Polarization: theory against experiment

### layered perovskite Sr2Nb2O7 (Cmc21)
| source | value | notes |
|---|---|---|
| measured | 9 μC/cm² | spontaneous polarisation, 298 K |
| r²SCAN, at 0 K, by one route | 28.2 μC/cm² | calculated |
| LDA, at 0 K, by one route | 21.2 μC/cm² | calculated |
| r2SCAN meta-GGA | 28.2 μC/cm² | calculated |

### rhombohedral BaTiO3
| source | value | notes |
|---|---|---|
| measured | 33 μC/cm² | spontaneous polarisation, rhombohedral perovskite, sample possibly not fully detwinned |
| r2SCAN meta-GGA | 44 μC/cm² | calculated |

### CIPS (CuInP2S6) (Cc)
| source | value | notes |
|---|---|---|
| measured | 3.01 μC/cm² | spontaneous polarisation, monoclinic layered, single crystal, 298 K, bulk crystal, out-of-plane polarisation |
| r²SCAN+rVV10, at 0 K, by one route | 4.3 μC/cm² | calculated |

### wurtzite AlN (P63mc)
| source | value | notes |
|---|---|---|
| measured | 5.5 μC/cm² | spontaneous polarisation, wurtzite, along c, magnitude, from stacking fault potential, uncertainty 0.032, electron holography |
| r²SCAN, at 0 K, by one route | 134.6 μC/cm² | calculated |
| r2SCAN meta-GGA | 135 μC/cm² | calculated |